Formula  System  Method  Remark  Quadrupole coupling C_Q of ⁷¹Ga [MHz]  Field-gradient asymmetry η
amorphous form of InGaZnO4  Ga atom (bonded to 5 O; 2.71 Å from the defect) at an O vacancy (charge +2; the missing O was bonded to 1 In, 1 Ga and 1 Zn; nearest metals Ga at 2.3 Å, In at 2.5 Å, Zn at 2.7 Å, Ga at 2.7 Å and Ga at 3.2 Å)  r2SCAN meta-GGA  such values missed their lab check; a learned potential made the glass  16.3  0.23